With GGA-PBEsol, we obtain for N substituting for O (site 2 of 3) in Al2O3 [R3m] (1 in 21) a substitutional energy of 5.67 eV.

Calculations on a S-on-N substitution (S(N)) (next to 3 Si) in ordered Sn1.5Si1.5N4 [P-6, no. 174] (1 in 16) with r²SCAN yield a unit-cell edge length a of 8.491 Å, a c-axis length of 3.137 Å, an average distance from the dopant site to its 3 nearest neighbors of 2.162 Å and a relative change in mean atomic volume of 6.507 %.

With WC, we obtain for a Ni3Sn(0001) slab [P6_3/mmc, no. 194] (10.5 Å film) (remark: doubtful) an average DOS within approximately ±0.2 eV of the Fermi level of 0.846 states/eV per atom.

With GGA-PBEsol, we obtain for a MgZn2-type Os2Zr(10-10) slab (9.0 Å film) an average DOS within approximately ±0.2 eV of the Fermi level of 1.153 states/eV per atom.

Calculations on a F-on-O substitution (F(O)) (next to 1 Hf and 1 Zr) in ordered BaHf0.5Zr0.5O3 [P4/mmm, no. 123] (16.7% F) with r²SCAN (remark: doubtful: the moment doesn't fit the electron count, so bands are partly filled on this k-mesh) yield a M_tot per cell of 0.833 μB and a maximum local spin moment of 0.225 μB.

With GGA-PBE, we obtain for the (11-20) surface of Cu2TeSe [P-6m2] (8.1 Å film) a surface energy σ of 0.11 J/m².

With GGA-PBE, we obtain for a Zn-on-Ga substitution (Zn(Ga)) in A15 GaMo3 (1 in 8) (remark: doubtful: it includes the strain energy of another functional's geometry) a substitutional energy of 0.69 eV.

Calculations on AlInO3 [R-3c, no. 167] with GGA-PBE yield a directionally averaged hole effective mass (harmonic mean) of 1.722 m0.